{"compound": "reaction HCl* → Cl* + H* on Sc/Si-terminated ScSi(010) (axes c < a < b)", "method": "harmonic transition-state theory on rev-vdW-DF2", "remark": "this method missed its lab check on barriers; the program warned about an electronic state; probably too high; no saddle, as the path falls straight to the products; a reactant or product has no intact minimum", "log10(k_rev/s⁻¹) at 300 °C, per site at unit coverages": -6.8}
{"compound": "amorphous InGaZnO4 of low density (5.24 g/cm³)", "system": "O atom (bonded to 1 In and 2 Ga; 3.78 Å from the defect) at interstitial H (charge +1; as a hydroxyl; nearest metals Ga at 2.3 Å, Zn at 2.6 Å, Zn at 2.8 Å, Ga at 3.3 Å and In at 3.5 Å)", "method": "HSE06 on r²SCAN geometries", "remark": "such values missed their lab check; a learned potential made the glass", "C_Q (e²qQ/h) of ¹⁷O [MHz]": 5.45}
{"compound": "adsorbed cyclo-C(CHCH2)CHCHCHCHCH on the (0001) surface of ruthenium", "method": "rev-vdW-DF2", "remark": "this method missed its lab check", "surface binding energy of the adsorbate, Eb (negative if bound) [eV]": -3.76, "E_f (vs. CH4(g), H2(g)) [eV]": 5.15}
{"compound": "Σ5 (210)[001] symmetric tilt grain boundary in fcc Cu", "method": "RPBE", "remark": "the same calculation in r2SCAN missed its lab check", "γGB [J m⁻²]": 0.813}
{"compound": "amorphous SiO2 surface with 4.1 OH groups per nm²", "system": "band of the torsion of OH bonded to Si (the lower in wavenumber of 2 such; 2 modes per cell) at the reacting site after the step O-SiHCl2* + H2O → O-SiHCl(OH)* + HCl (earlier: SiHCl3 binds at O-H and loses Cl as HCl), simulation cell of 1.5 nm²", "method": "GGA-PBEsol", "remark": "not checked against measurements; one small patch, and a learned potential made the glass; the product may have lower forms; less sure, as it couples to atoms that were held; rough, from few k-points", "IR intensity per cell summed over both in-plane directions [km/mol]": 100}
{"compound": "neutral Na atom interacting with a neutral As atom in vacuum", "system": "lowest state found, referenced to the free atoms", "method": "scalar-relativistic ωB97M-V", "remark": "not checked against measurements", "pair potential V(r) at r = 1.8 Å [eV]": 2.974, "pair potential V(r) at r = 2 Å [eV]": 0.894, "pair potential V(r) at r = 2.2 Å [eV]": -0.431, "pair potential V(r) at r = 2.4 Å [eV]": -1.062}
{"compound": "formation of Mo(C6H6)* and cyclo[CCHCHCHCHCH]* from Mo(cyclo[CCHCHCHCHCH])(C6H6)* on the Mo3Si(110) surface terminated by Si atoms", "method": "harmonic transition-state theory on optB88-vdW//rev-vdW-DF2", "remark": "the same calculation in rev-vdW-DF2 missed its lab check on barriers", "log10 of the rate constant of the forward reaction in s⁻¹ at 200 °C": 8.2, "log10 of the rate constant of the forward reaction in s⁻¹ at 300 °C": 8.9, "log10 of the rate constant of the forward reaction in s⁻¹ at 400 °C": 9.5, "log10(k_rev/s⁻¹) at 300 °C, per site at unit coverages": 4.6}
{"compound": "a-Si3N4 with 4.3 NH2/nm² and 4.3 NH/nm²", "system": "reaction C2H3O2* + H2O → AcOH + OH* at a full inhibitor layer of acetic acid (bound by AcOH + NH2* → C2H3O2* + NH3; 4.3 per nm²), at a gas pressure of 10 Pa, in a 1.16 nm² simulation cell", "method": "transition-state theory on r²SCAN+rVV10", "remark": "this method missed its lab check on layers' densities and losses; its edge-sharing tetrahedra may be unusually reactive; one patch of a glass that a learned potential made; the loss may only thin the layer; the saddle covers only part of the step; the slab has a lower form; the top comes before the co-reactant splits", "log10(r_net / s⁻¹) per site at 150 °C, competing reactions neglected": -4.3, "log10(r_net / s⁻¹) per site at 250 °C, competing reactions neglected": -3.5, "log10(r_net / s⁻¹) per site at 350 °C, competing reactions neglected": -3.0, "log10(r_net / s⁻¹) per site at 450 °C, competing reactions neglected": -2.5}
{"compound": "wurtzite GaN doped with 33.3% Y on the cation sites", "system": "(0001) film, +2% biaxial strain, Ga32Y16N48 SQS cell, homogeneous polarization switching via the h-BN-like structure", "method": "GGA-PBEsol", "remark": "the same calculation in r2SCAN+rVV10 missed its lab check; real films switch at far lower fields", "forward intrinsic coercive field (maximum-slope estimate from the switching path) [MV/cm]": 21.5, "ideal coercive field from the steepest point of the switching energy profile, backward [MV/cm]": 21.6}
{"compound": "dissociation of adsorbed Rh(cyclo[CCHCHCHCH])(CO)2 into Rh(CO)2* and cyclo[CCHCHCHCH]* on Rh(111)", "method": "harmonic transition-state theory on optB88-vdW//rev-vdW-DF2", "remark": "the same calculation in rev-vdW-DF2 missed its lab check on barriers; a ligand is bound by another atom than usual; the saddle has no imaginary mode on a rigid slab", "log10 of the rate constant of the forward reaction in s⁻¹ at 200 °C": 5.2, "log10 of the rate constant of the forward reaction in s⁻¹ at 300 °C": 6.5, "log10 of the rate constant of the forward reaction in s⁻¹ at 400 °C": 7.4}
{"compound": "YRh2Ge2", "space_group": "#139", "system": "after r2SCAN structural relaxation", "method": "r²SCAN + Boltzmann transport with a constant relaxation time", "remark": "this method missed its lab check on Hall coefficients for a constant mean free path; a component's sign depends on the scattering that is assumed", "ordinary RH (B ∥ a, B → 0, 295 K) [×10⁻¹⁰ m³/C]": 7.62, "initial slope dρ_H/dB of the ordinary Hall resistivity at 295 K for B ∥ c (negative if electron-like) [×10⁻¹⁰ m³/C]": 7.67, "ordinary RH at 295 K (low-field limit, directional average, negative if electron-like) [×10⁻¹⁰ m³/C]": 7.64}
{"compound": "monoclinic ZrO2", "space_group": "P21/c", "system": "Cu on Zr's site", "method": "r²SCAN with HSE06 band edges", "remark": "the carriers may be the host's own; a charge may not be stable; this method missed its lab check", "most positive thermodynamically stable charge state [e]": 3}
{"compound": "OH-terminated amorphous Al2O3 (7.2 OH nm⁻²)", "system": "Mo(CO)6 adsorbed on a full inhibitor layer of benzenethiol (bound by PhSH + OH* → C6H5S* + H2O; 2.7 per nm²), supercell area of 1.11 nm²", "method": "transition-state theory on optB88-vdW//r²SCAN+rVV10", "remark": "not checked against measurements; one patch of a glass that a learned potential made; the slab has a lower form; with estimated vibrations", "molecular desorption activation energy from the local Arrhenius slope at 250 °C [eV]": 0.96, "log10 of the molecular desorption rate constant in s⁻¹ at 150 °C": 4.9, "log10 of the molecular desorption rate constant in s⁻¹ at 250 °C": 7.1, "log10 of the molecular desorption rate constant in s⁻¹ at 350 °C": 8.6}
{"compound": "pre-reactive complex for the oxidative addition reaction Ni(PF3)3 + H2O → NiH(OH)(PF3)3 in the gas phase", "system": "calculated as a singlet", "method": "PW6B95-D3(BJ)//ωB97X-D3(BJ)", "remark": "not checked against measurements", "H(298 K) − ΣH(free reactants, 298 K) [kJ mol⁻¹]": -40.5}
{"compound": "wurtzite-type Al0.75Sc0.25N substituted with magnesium on 12.5% of the cation sites and compensating nitrogen vacancies on 4.17% of the nitrogen sites", "system": "cell and ions relaxed to zero stress, single Al30Sc12Mg6N46 SQS cell", "method": "r²SCAN+rVV10", "mean qB(Al) [e]": 2.49, "mean qB(Mg) [e]": 1.68, "mean qB(Sc) [e]": 1.88, "mean qB(N) [e]": -2.33}
{"compound": "ordered Hf0.5Zr0.5O2", "space_group": "#7", "system": "substitutional Cu impurity at the Hf site, polar orthorhombic phase, Hf and Zr in alternate (001) planes, charge +2, spin 3/2, about C1 symmetry, nucleus: Zr with 7 O at 2.02 to 2.27 Å, 4.8 Å from the atom with the most spin", "method": "DD-PBE0 on HSE06 geometries", "remark": "hardly checked against measurements for such a metal; a lower, rearranged state exists; the isotropic part lacks core polarization", "⁹¹Zr anisotropic hyperfine coupling constant b (A∥ = a + 2b) [MHz]": -0.14}